Simulation summary

According to hybrid DFT (HSE06), a pair made of substitutional fluorine on the nitrogen site and substitutional lithium on the gallium site in gallium nitride (charge +1, spin 1/2, about Cs symmetry, nucleus: N with 4 Ga at 1.95 to 1.96 Å, 3.0 Å from the atom with the most spin, mean of 2 alike) has an isotropic hyperfine parameter A_iso of ¹⁴N of 3.75 MHz, a nitrogen-14 anisotropic hyperfine parameter (A∥ − a)/2 of 2.57 MHz, an e²Qq/h (¹⁴N) of 0.27 MHz, an EFG asymmetry parameter η of 0.25, a local spin population from Voronoi analysis of 0.045 electrons and a local s-channel spin population (PAW-sphere projection) of 0.002 electrons.

At the PBEsol on HSE06 geometries level, a pair made of substitutional scandium on the aluminum site and substitutional zirconium on the aluminum site in aluminum nitride (charge 0, spin 1/2, about C1 symmetry, nucleus: N with 2 Al at 1.83 to 1.84 Å, 1 Zr at 2.04 Å and 1 Sc at 2.06 Å, 2.04 Å from the atom with the most spin) shows an isotropic hyperfine parameter A_iso of ¹⁴N of -1.08 MHz, a nitrogen-14 anisotropic hyperfine parameter (A∥ − a)/2 of 1.71 MHz, an e²Qq/h (¹⁴N) of 0.84 MHz and a local spin population from Voronoi analysis of 0.053 electrons.

According to hybrid DFT (HSE06), a pair made of substitutional beryllium on the boron site and substitutional carbon on the nitrogen site in h-boron nitride [P63/mmc, #194] (at the measured lattice, charge +1, spin 1/2, about Cs symmetry, nucleus: N with 2 B at 1.46 Å and 1 Be at 1.67 Å, with the most spin, mean of 2 alike) has an isotropic hyperfine parameter A_iso of ¹⁴N of 28.1 MHz, a nitrogen-14 anisotropic hyperfine parameter (A∥ − a)/2 of 23.4 MHz, an e²Qq/h (¹⁴N) of 2.89 MHz, an EFG asymmetry parameter η of 0.47, a local spin population from Voronoi analysis of 0.452 electrons and a local s-channel spin population (PAW-sphere projection) of 0.016 electrons.